* SiO2(101) (α-cristobalite, 4.9 single silanols/nm²), band of the rock of CH3 bonded to N (the 2nd highest in wavenumber of 3 such; 3 modes per cell) at the reacting site after the step O-H* + HfCp(NMe2)3 → O-Hf(NMe2)3* + CpH, 1.6 nm² cell: rev-vdW-DF2 (remark: such values missed their lab check in r2SCAN+rVV10; the product may have lower forms) mean harmonic wavenumber weighted by IR intensity 1124 cm^-1